First-principles data

crystal & space group & theory & result \\
\hline
RuYAsO & P4/nmm & DFT-r2SCAN & ε$_{2}$ at 3 eV excluding the intraband (Drude) term 11; ε$_{2}$ at 5 eV excluding the intraband (Drude) term 5.7 \\
Rh2GaSn & P4/mmm & DFT-r2SCAN & ε$_{2}$ at 3 eV excluding the intraband (Drude) term 13; ε$_{2}$ at 5 eV excluding the intraband (Drude) term 6.2 \\
DyAsS & Pnma & DFT-r2SCAN & ε$_{2}$ at 3 eV excluding the intraband (Drude) term 7.1; ε$_{2}$ at 5 eV excluding the intraband (Drude) term 9.9 \\
Ir$_{4}$Zr$_{3}$Sc & Pmmm & DFT-r2SCAN & ε$_{2}$ at 0.5 eV excluding the intraband (Drude) term 38; ε$_{2}$ at 0.75 eV excluding the intraband (Drude) term 30; ε$_{2}$ at 1 eV excluding the intraband (Drude) term 23; ε$_{2}$ at 1.25 eV excluding the intraband (Drude) term 20; ε$_{2}$ at 1.5 eV excluding the intraband (Drude) term 20; ε$_{2}$ at 2 eV excluding the intraband (Drude) term 21 \\
SnSc$_{2}$Ag$_{3}$Se$_{6}$ & C2/m & DFT-r2SCAN & ε$_{2}$ at 0.5 eV excluding the intraband (Drude) term 0.14; ε$_{2}$ at 0.75 eV excluding the intraband (Drude) term 2.0; ε$_{2}$ at 1 eV excluding the intraband (Drude) term 4.5; ε$_{2}$ at 1.25 eV excluding the intraband (Drude) term 5.6; ε$_{2}$ at 1.5 eV excluding the intraband (Drude) term 7.0; ε$_{2}$ at 2 eV excluding the intraband (Drude) term 4.8 \\
Pt$_{3}$RhFe$_{2}$ & Cmmm & DFT-r2SCAN & ε$_{2}$ at 3 eV excluding the intraband (Drude) term 18; ε$_{2}$ at 5 eV excluding the intraband (Drude) term 6.2 \\
Li2Ti2Ir2GaSi & P-4m2 & DFT-r2SCAN & ε$_{2}$ at 0.5 eV excluding the intraband (Drude) term 7.6; ε$_{2}$ at 0.75 eV excluding the intraband (Drude) term 2.3; ε$_{2}$ at 1 eV excluding the intraband (Drude) term 1.0; ε$_{2}$ at 1.25 eV excluding the intraband (Drude) term 0.69; ε$_{2}$ at 1.5 eV excluding the intraband (Drude) term 0.73; ε$_{2}$ at 2 eV excluding the intraband (Drude) term 13 \\
ordered Mg$_{2.5}$Zn$_{0.5}$In & I4/mmm & DFT-r2SCAN & ε$_{2}$ at 0.5 eV excluding the intraband (Drude) term 143; ε$_{2}$ at 0.75 eV excluding the intraband (Drude) term 53; ε$_{2}$ at 1 eV excluding the intraband (Drude) term 23; ε$_{2}$ at 1.25 eV excluding the intraband (Drude) term 36; ε$_{2}$ at 1.5 eV excluding the intraband (Drude) term 47; ε$_{2}$ at 2 eV excluding the intraband (Drude) term 14 \\